Calculated properties

We ran MACE-MPA-0+D3(BJ) (machine-learned potential) on the (110) facet of thortveitite-type magnesium pyroarsenate [C2/m, No. 12] (15.5 Å slab) (remark: doubtful: the cells may differ in a second way, such as a distortion that only some of them made, so their differences needn't come from the stated change) and found that its surface energy σ is 0.71 J m-2.
We ran DFT (LDA) on the (100) surface of Zn4Se2TeS [I-42m] (14.2 Å film) (remark: doubtful: it includes the strain energy of another functional's geometry) and found that its surface energy σ is 0.96 J m-2.
When the (10-11) facet of CaMg2Sb2 [P-3m1, No. 164] (17.7 Å slab) is calculated with DFT (PBEsol), the surface energy σ is 0.81 J m-2.
We ran DFT (PBEsol) on the (100) surface of KLaHf2O6 [I-42m] (11.4 Å film) and found that its surface energy σ is 1.17 J m-2.
When the (010) facet of ordered Ta0.5Nb0.5P [Cm, No. 8] (5.0 Å slab) is calculated with DFT (PBEsol), the surface energy σ is 3.02 J m-2.
We ran revPBE on the (10-10) facet of beta-diniobium nitride (18.2 Å slab) (remark: doubtful: it includes the strain energy of another functional's geometry) and found that its surface energy σ is 2.63 J m-2.
We ran DFT (PBEsol) on the (10-11) facet of RhPd [R-3m, No. 166] (9.3 Å slab) and found that its surface energy σ is 2.18 J m-2.
We ran DFT (PBE) on the (10-10) surface of Cr2C [P-3m1] (12.1 Å film) (remark: doubtful: it includes the strain energy of another functional's geometry) and found that its surface energy σ is 2.91 J m-2.
When the (11-20) facet of TiMoC [P3m1, No. 156] (7.5 Å slab) is calculated with DFT (LDA) (remark: doubtful: it includes the strain energy of another functional's geometry), the surface energy σ is 3.40 J m-2.
When the (100) facet of AgCuIn4 [I422, No. 97] (10.2 Å slab) is calculated with DFT (PBEsol), the surface energy σ is 0.71 J m-2.
We ran DFT (PBE) on the (100) facet of Ag2GeO3 (silver metagermanate) [Pmmn, No. 59] (4.6 Å slab) (remark: doubtful: it includes the strain energy of another functional's geometry) and found that its surface energy σ is 0.65 J m-2.
When the (11-20) facet of ordered GaP0.5As0.5 [P3m1, No. 156] (5.9 Å slab) is calculated with DFT (PBEsol), the surface energy σ is 0.72 J m-2.
When the (11-20) facet of PbSiGe2 [R3m, No. 160] (6.3 Å slab) is calculated with DFT (LDA) (remark: doubtful: it includes the strain energy of another functional's geometry), the surface energy σ is 0.86 J m-2.
We ran revPBE on the (001) surface of GeSiO4 [P-421m] (16.7 Å film) (remark: doubtful: it includes the strain energy of another functional's geometry) and found that its surface energy σ is 2.07 J m-2.
We ran revPBE on the (100) facet of RhCuAl4 [I422, No. 97] (9.0 Å slab) (remark: doubtful: it includes the strain energy of another functional's geometry) and found that its surface energy σ is 1.51 J m-2.
We ran DFT (PBEsol) on the (010) facet of monoclinic calcium acetylide-II (6.1 Å slab) and found that its surface energy σ is 0.96 J m-2.